Computed values

PET-OMat-S (machine-learned potential) run on bismuth antimonide BiSb in P6_3mc finished: energy relative to the P2/m phase = 130.3 meV/atom